Crystal, Space group, Theory, Result
BaB₆, Pm-3m, DFT (r2SCAN), average vibrational frequency of the barium atoms 118 1/cm; average vibrational frequency of the boron atoms 674 1/cm
Ba₂Cr₃As₂O₂, I4/mmm, DFT (r2SCAN), average vibrational frequency of the barium atoms 105 1/cm; average vibrational frequency of the chromium atoms 196 1/cm; average vibrational frequency of the arsenic atoms 151 1/cm; average vibrational frequency of the oxygen atoms 338 1/cm
Rb₂KCrF₆, I4/m, r²SCAN+U, average vibrational frequency of the rubidium atoms 77 1/cm; average vibrational frequency of the potassium atoms 156 1/cm; average vibrational frequency of the chromium atoms 342 1/cm; average vibrational frequency of the fluorine atoms 263 1/cm
Ba₂Cu₃O₅, Cmmm, DFT (r2SCAN), average vibrational frequency of the barium atoms 109 1/cm; average vibrational frequency of the copper atoms 211 1/cm; average vibrational frequency of the oxygen atoms 347 1/cm
Heusler Co₂NbGa, -, DFT (r2SCAN), average vibrational frequency of the cobalt atoms 196 1/cm; average vibrational frequency of the niobium atoms 198 1/cm; average vibrational frequency of the gallium atoms 184 1/cm
LiNdTiO4, P4/nmm, DFT (r2SCAN), average vibrational frequency of the lithium atoms 386 1/cm; average vibrational frequency of the neodymium atoms 141 1/cm; average vibrational frequency of the titanium atoms 354 1/cm; average vibrational frequency of the oxygen atoms 412 1/cm
Cr₃O₄, I4₁/amd, r²SCAN+U, average vibrational frequency of the chromium atoms 275 1/cm; average vibrational frequency of the oxygen atoms 474 1/cm
Ba₂MgZrSe₅, Cmc2₁, r²SCAN+rVV10, average vibrational frequency of the barium atoms 87 1/cm; average vibrational frequency of the magnesium atoms 249 1/cm; average vibrational frequency of the zirconium atoms 134 1/cm; average vibrational frequency of the selenium atoms 131 1/cm
Na₅PaS₅, C2/m, DFT (r2SCAN), average vibrational frequency of the sodium atoms 160 1/cm; average vibrational frequency of the protactinium atoms 113 1/cm; average vibrational frequency of the sulfur atoms 205 1/cm
BiPtAlO₆, P-31c, DFT (r2SCAN), phonon band center 394 1/cm; θD (from mean phonon frequency) 756 K; largest frequency gap in the phonon band structure 69 1/cm; zero-point energy 73.3 meV atom⁻¹; specific heat at constant volume at 298 K 0.310 J/(g K)
K2Mn3(HPO3)4, R-3m, r²SCAN+U, average vibrational frequency of the potassium atoms 131 1/cm; average vibrational frequency of the manganese atoms 184 1/cm; average vibrational frequency of the hydrogen atoms 1462 1/cm; average vibrational frequency of the phosphorus atoms 581 1/cm; average vibrational frequency of the oxygen atoms 468 1/cm
CaYP₇O₂₀, C2/c, DFT (r2SCAN), average vibrational frequency of the calcium atoms 229 1/cm; average vibrational frequency of the yttrium atoms 192 1/cm; average vibrational frequency of the phosphorus atoms 642 1/cm; average vibrational frequency of the oxygen atoms 523 1/cm
CaO₂, Pna2₁, DFT (r2SCAN), average vibrational frequency of the calcium atoms 233 1/cm; average vibrational frequency of the oxygen atoms 384 1/cm
Pr₂O₂Te, I4/mmm, DFT (r2SCAN), average vibrational frequency of the praseodymium atoms 136 1/cm; average vibrational frequency of the oxygen atoms 401 1/cm; average vibrational frequency of the tellurium atoms 82 1/cm
BaSb₃, C2/m, r²SCAN+rVV10, average vibrational frequency of the barium atoms 80 1/cm; average vibrational frequency of the antimony atoms 102 1/cm
K₂MnO₄, Pnma, r²SCAN+U, average vibrational frequency of the potassium atoms 121 1/cm; average vibrational frequency of the manganese atoms 397 1/cm; average vibrational frequency of the oxygen atoms 392 1/cm
LiN₃, C2/m, DFT (r2SCAN), average vibrational frequency of the lithium atoms 284 1/cm; average vibrational frequency of the nitrogen atoms 644 1/cm
RbUO₃, Pm-3m, r²SCAN+U, average vibrational frequency of the rubidium atoms 103 1/cm; average vibrational frequency of the uranium atoms 158 1/cm; average vibrational frequency of the oxygen atoms 318 1/cm
ordered In₀.₂₅Al₀.₇₅BO₃, R32, DFT (r2SCAN), average vibrational frequency of the indium atoms 143 1/cm; average vibrational frequency of the aluminum atoms 427 1/cm; average vibrational frequency of the boron atoms 918 1/cm; average vibrational frequency of the oxygen atoms 557 1/cm
LiRaYS3, Cmcm, DFT (r2SCAN), average vibrational frequency of the lithium atoms 385 1/cm; average vibrational frequency of the radium atoms 63 1/cm; average vibrational frequency of the yttrium atoms 148 1/cm; average vibrational frequency of the sulfur atoms 212 1/cm
Bi₂NiPtO₆, R3, r²SCAN+U, average vibrational frequency of the bismuth atoms 100 1/cm; average vibrational frequency of the nickel atoms 216 1/cm; average vibrational frequency of the platinum atoms 195 1/cm; average vibrational frequency of the oxygen atoms 404 1/cm
LiGaCl4, P21/c, DFT (r2SCAN), average vibrational frequency of the lithium atoms 216 1/cm; average vibrational frequency of the gallium atoms 194 1/cm; average vibrational frequency of the chlorine atoms 168 1/cm
AgPdRhO₄, Imma, DFT (r2SCAN), average vibrational frequency of the silver atoms 99 1/cm; average vibrational frequency of the palladium atoms 250 1/cm; average vibrational frequency of the rhodium atoms 254 1/cm; average vibrational frequency of the oxygen atoms 471 1/cm
Ba2Mn3As2O2, I4/mmm, DFT (r2SCAN), average vibrational frequency of the barium atoms 102 1/cm; average vibrational frequency of the manganese atoms 174 1/cm; average vibrational frequency of the arsenic atoms 152 1/cm; average vibrational frequency of the oxygen atoms 292 1/cm
Cs₃SbS₄, Pnma, r²SCAN+rVV10, average vibrational frequency of the cesium atoms 56 1/cm; average vibrational frequency of the antimony atoms 162 1/cm; average vibrational frequency of the sulfur atoms 196 1/cm
TbFe(CN)₆·4H₂O, Cmcm, r²SCAN+rVV10, average vibrational frequency of the terbium atoms 133 1/cm; average vibrational frequency of the iron atoms 340 1/cm; average vibrational frequency of the carbon atoms 714 1/cm; average vibrational frequency of the oxygen atoms 376 1/cm; average vibrational frequency of the nitrogen atoms 549 1/cm; average vibrational frequency of the hydrogen atoms 1661 1/cm
Sr₃Mn₂O₆, R-3c, r²SCAN+U, average vibrational frequency of the strontium atoms 152 1/cm; average vibrational frequency of the manganese atoms 265 1/cm; average vibrational frequency of the oxygen atoms 388 1/cm
SrBi2Al2O7, R32, DFT (r2SCAN), average vibrational frequency of the strontium atoms 125 1/cm; average vibrational frequency of the bismuth atoms 110 1/cm; average vibrational frequency of the aluminum atoms 479 1/cm; average vibrational frequency of the oxygen atoms 432 1/cm
Fe(C₃H₆O)₂(SCN)₂, P-1, r²SCAN+rVV10, average vibrational frequency of the nitrogen atoms 569 1/cm; average vibrational frequency of the hydrogen atoms 1596 1/cm; average vibrational frequency of the iron atoms 171 1/cm; average vibrational frequency of the carbon atoms 779 1/cm; average vibrational frequency of the oxygen atoms 484 1/cm; average vibrational frequency of the sulfur atoms 235 1/cm
PbO₂, I4₁/amd, DFT (r2SCAN), average vibrational frequency of the lead atoms 131 1/cm; average vibrational frequency of the oxygen atoms 375 1/cm
CaAg₂P₄O₁₂, P4/nbm, DFT (r2SCAN), average vibrational frequency of the silver atoms 84 1/cm; average vibrational frequency of the calcium atoms 183 1/cm; average vibrational frequency of the phosphorus atoms 627 1/cm; average vibrational frequency of the oxygen atoms 518 1/cm
K2PtAs2, Cmcm, r²SCAN+rVV10, average vibrational frequency of the potassium atoms 109 1/cm; average vibrational frequency of the platinum atoms 87 1/cm; average vibrational frequency of the arsenic atoms 149 1/cm